Simulation summary

| Compound | Case | Method | Remark | Result |
|---|---|---|---|---|
| gas-phase oxidative addition Rh(MeCp) + NH3 → RhH(MeCp)(NH2) | - | ωB97M-V//ωB97X-D3(BJ) | this method missed its lab check on activation energies | activation enthalpy at 298 K relative to the separated reactants on the triplet surface 23.8 kJ/mol |
| gas-phase reaction Ti(NEtMe)4 → Ti(NHMe)(NEtMe)3 + C2H4 | - | ωB97M-V//PBE0-D3(BJ) | not checked against measurements | enthalpy of activation at 298 K (one step) 269.9 kJ/mol; Gibbs activation energy of the one-step reaction at 298 K and 1 bar 274 kJ/mol; Gibbs activation energy of the one-step reaction at 500 K and 1 bar 276 kJ/mol; Gibbs activation energy of the one-step reaction at 700 K and 1 bar 277 kJ/mol |
| the gas-phase ligand exchange SiHCl3 + AlI3 → SiHCl2I + AlClI2 | - | CCSD(T)//ωB97X-D3(BJ) | not checked against measurements; its basis overbinds saddles with such heavy atoms, so the barrier is probably too low | 298 K activation enthalpy for the singlet channel measured from the separated-reactant asymptote 61.1 kJ/mol |
| gas-phase reaction Hf(CH3)2Cp2 + SiH3OH → Hf(OSiH3)(CH3)Cp2 + CH4 | second reactant: a molecular model of a lone silanol, in its smallest model; surface modeled: silica | ωB97M-V//ωB97X-D3(BJ) | not checked against measurements | 298 K activation enthalpy for the singlet channel measured from the separated-reactant asymptote 13.5 kJ/mol |
| gas-phase reaction Sr(Me-amd)2 + H2O → Sr(OH)(Me-amd) + HMe-amd | Me-amd: N,N'-dimethylacetamidinato | r2SCAN-D4//PBE0-D3(BJ) | not checked against measurements; the saddle lies below the separated products; the reactants first form a complex; the barrier from the reactants' complex may be much higher | Δ‡H (one step, 298 K, from separated reactants) -80.9 kJ/mol |
| the gas-phase reaction AlCp3 + H2O → AlCp2(OH) + CpH | - | ωB97M-V//PBE0-D3(BJ) | not checked against measurements; the reactants first form a complex; the barrier from the reactants' complex may be much higher | Δ‡H (one step, 298 K, from separated reactants) -32.8 kJ/mol; G_TS − ΣG(separated reactants) at 298 K and 1 bar, one step 19 kJ/mol; G_TS − ΣG(separated reactants) at 500 K and 1 bar, one step 54 kJ/mol; G_TS − ΣG(separated reactants) at 700 K and 1 bar, one step 88 kJ/mol |
| gas-phase reaction MoO2(Me-amd)2 + H2 → MoO2H(Me-amd) + HMe-amd | Me-amd: N,N'-dimethylacetamidinato | CCSD(T)//PBE0-D3(BJ) | not checked against measurements | Δ‡H (one step, 298 K, from separated reactants) 117.8 kJ/mol |
| gas-phase reaction AlCl2(NEtMe) → AlHCl2 + MeN=CHMe | - | r2SCAN-D4//PBE0-D3(BJ) | not checked against measurements; the saddle lies below the separated products | enthalpy of activation at 298 K (one step) 124.4 kJ/mol |
| the gas-phase reaction Ni(Me-amd)2 → Ni(CH3NC(CH3)NCH2) + HMe-amd | HMe-amd: N,N'-dimethylacetamidine, Me-amd: N,N'-dimethylacetamidinate | PBE0-D3(BJ) | the same calculation in ωB97M-V missed its lab check on main-group barriers; the saddle lies below the separated products; a bond opens before this saddle, over an unknown barrier | activation enthalpy at 298 K (one step) 211.3 kJ/mol; activation entropy at 298 K and 1 bar (one step) -15 J/(mol K) |
| the gas-phase reaction B(OtBu)3 + HF → BF(OtBu)2 + tBuOH | - | ωB97M-V//PBE0-D3(BJ) | not checked against measurements; the barrier from the reactants' complex may be much higher | Δ‡H (one step, 298 K, from separated reactants) 62.7 kJ/mol; G_TS − ΣG(separated reactants) at 298 K and 1 bar, one step 104 kJ/mol; G_TS − ΣG(separated reactants) at 500 K and 1 bar, one step 133 kJ/mol; G_TS − ΣG(separated reactants) at 700 K and 1 bar, one step 162 kJ/mol |
| gas-phase reaction RhF6 + N2H4 → Rh(NH2NH)F5 + HF | - | r2SCAN-D4//ωB97X-D3(BJ) | the same calculation in ωB97M-V missed its lab check on activation energies | 298 K activation enthalpy along the spin-quartet route from the free reactants -120.7 kJ/mol |
| the gas-phase oxygen transfer MoO2(acac)2 + CO → MoO(acac)2 + CO2 | acac: acetylacetonate | r2SCAN-D4//ωB97X-D3(BJ) | the same calculation in ωB97M-V missed its lab check on activation energies; spin-contaminated | 298 K activation enthalpy for the singlet channel measured from the separated-reactant asymptote 83.9 kJ/mol |